DFT results

Cs3Pu2ScTe6 (C2/m, No. 12) was studied in r2SCAN+rVV10, where its magnetic moment per atom equals 0.0 μ_B/atom.

Within r2SCAN+rVV10, Cs4FeSe4 (P42/nmc, No. 137) is found to have a magnetic moment per atom of 0.4 μ_B/atom.

Fe6La12Zn (Immm, No. 71) was studied in r2SCAN, where its magnetic moment per atom equals 0.0 μ_B/atom.

Within r2SCAN+U, BaMoO8P2 (P-1, No. 2) is found to have a magnetic moment per atom of 0.0 μ_B/atom.

Within r2SCAN, Li6NiH8 (Fm-3m) is found to have a magnetic moment per atom of 0.0 μ_B/atom.

Within r2SCAN+rVV10, NiSe4 (P21/c, No. 14) is found to have a magnetic moment per atom of 0.1 μ_B/atom.

BrCl6Cs2Ni (I4/mmm, No. 139) was studied in r2SCAN+U+rVV10, where its magnetic moment per atom equals 0.0 μ_B/atom.

Within r2SCAN+U, CoSnTeO6 (P-31c) is found to have a magnetic moment per atom of 0.0 μ_B/atom.

Within r2SCAN, Rb4Hg3F12 (R-3m) is found to have a magnetic moment per atom of 0.0 μ_B/atom.

Within r2SCAN, La2Ni3RuSb4 (P-4m2) is found to have a magnetic moment per atom of 0.1 μ_B/atom.

Al3PdSc6 (P21/m, No. 11) was studied in r2SCAN, where its magnetic moment per atom equals 0.1 μ_B/atom.

Within r2SCAN, BaLaO6Pu (P-31c, No. 163) is found to have a magnetic moment per atom of 0.1 μ_B/atom.

Within r2SCAN, UMn4Al8 (I4/mmm) is found to have a magnetic moment per atom of 0.6 μ_B/atom.

Within r2SCAN, C2CuSTi4 (P-6m2, No. 187) is found to have a magnetic moment per atom of 0.1 μ_B/atom.

Np2Rb3ScTe6 (C2/m, No. 12) was studied in r2SCAN+rVV10, where its magnetic moment per atom equals 0.7 μ_B/atom.

Within r2SCAN, HfNi15Sb4 (P4/mmm, No. 123) is found to have a magnetic moment per atom of 0.0 μ_B/atom.